Computed values

near-interface O vacancy in the nitrided SiO₂/4H-SiC system on the polar (0001) and (000-1) faces, 2.3 Å into the amorphous SiO2 from interface 1, the Si face, (0001), of 4H-SiC against nitrided SiO2, total charge 0, reaction: among the atoms of Si-Si + HF, a step that breaks Si-Si and F-H and forms Si-H, Si-H and Si-F / DFT-r2SCAN (remark: one path at one site in one model; not checked against measurements) / reaction energy ΔE_r (E_FS − E_IS) 0.15 eV
Si dangling bond (two Si and one O back bonds) near the interface of Al-doped HfO₂/SiO₂/Si(001), 0.4 Å into the Si from interface 4, the lower (001) face of Si against SiO2, total charge 0, reaction: Si• + H2 → Si-H + H / DFT-r2SCAN (remark: one path at one site in one model; the released atom ends up bonded, not free; an end point may not be fully relaxed; the path dips below its start; the reactants have a lower arrangement; the same calculation in HSE06 missed its lab check) / reaction energy ΔE_r (E_FS − E_IS) -0.14 eV